Simulation summary

r²SCAN gives δ′-NbN (P6_3/mmc, no. 194) a ΔE_f of -1.18 eV atom⁻¹. In the lab, NbN (phase not stated) shows a formation enthalpy of -56.2 kcal/mol (298 K).

PET-OMAD-S (machine-learned potential) predicts that TaTiSiGe (Pmmm, no. 47) has a ΔE_f of -0.39 eV atom⁻¹.

rSCAN gives In3PAsSb (Pm, no. 6) (remark: doubtful: it includes the strain energy of another functional's geometry) a ΔE_f of -0.28 eV atom⁻¹.

PBEsol predicts that Mg4Zn3O7 (R-3m) (R-3m order with 14% unlike pairs) has a ΔE_f of -2.21 eV atom⁻¹.

SevenNet-l3i5 (machine-learned potential) predicts that ZnCdMgO3 (P-3m1, no. 164) (0% unlike-species pairs, P-3m1 ordering) has a ΔE_f of -1.64 eV atom⁻¹.

SevenNet-0 (machine-learned potential) gives AlGaTe3 (C2/m, no. 12) a ΔE_f of -0.31 eV atom⁻¹.

PBE predicts that Ca2AsVO6 (I4/m, no. 87) has a ΔE_f of -2.26 eV atom⁻¹.

PBEsol predicts that Ga4P2AsSb (Pmm2, no. 25) (remark: doubtful: it includes the strain energy of another functional's geometry) has a ΔE_f of -0.26 eV atom⁻¹.

PBEsol gives TaSbO5 (P2/m) a ΔE_f of -2.04 eV atom⁻¹.

SevenNet-l3i5 (machine-learned potential) predicts that Cu4AuY (F-43m, no. 216) has a ΔE_f of -0.34 eV atom⁻¹.

PBEsol gives CaCNAs (R3m, no. 160) a ΔE_f of -0.26 eV atom⁻¹.

PBE+U gives V3Fe2Sr5O14 (P-3m1, no. 164) a ΔE_f of -2.72 eV atom⁻¹.

MACE-MPA-0 (machine-learned potential) predicts that Pb3Zn2S4Se (R3m) has a ΔE_f of -0.56 eV atom⁻¹.

MACE-MPA-0 (machine-learned potential) gives Pt3ZrSi2Ge2 (Pm, no. 6) a ΔE_f of -0.53 eV atom⁻¹.

PET-OMat-S (machine-learned potential) predicts that Mo3NbN4 (P2/m, no. 10) has a ΔE_f of -0.60 eV atom⁻¹.

PBEsol predicts that NbWCSi (R3m, no. 160) has a ΔE_f of -0.22 eV atom⁻¹.